Calculated properties

formula; system; theory; remark; result
ferroelectric t-PbTiO3(001) (P4mm) between (001)-oriented gold plates with no voltage across them; 17 cation monolayers, TiO2 terminal planes, fcc Au electrodes at the film's in-plane lattice, atomically sharp monodomain model, planes counted starting at the interface from which P points away; r2SCAN+rVV10; "not checked against measurements; the electrode is strained by up to 5.7%"; "DOS(EF) of cation plane 13 0.00078 per eV per cation; DOS(EF) of cation plane 14 0.00035 per eV per cation; DOS(EF) of cation plane 15 0.014 per eV per cation; DOS(EF) of cation plane 16 0.011 per eV per cation; DOS(EF) of cation plane 17 0.36 per eV per cation"
amorphous InGaZnO_x (In/Ga/Zn molar ratio 1/3/6); "O atom (bonded to 1 Ga and 3 Zn; 3.42 Å from the defect) at interstitial H (charge -1; as a hydroxyl; nearest metals Zn at 2.3 Å, Zn at 2.4 Å, Ga at 2.6 Å, Zn at 2.6 Å and In at 3.0 Å)"; LAK on r2SCAN geometries; "such values missed their lab check; a learned potential made the glass; metals trap two of the electrons, and in HSE06 such forms are almost never as stable as charge +1; includes a lasting rearrangement of the glass; the sign means little, as η is near 1"; electric quadrupole coupling constant C_Q of the O-17 nucleus -3.30 MHz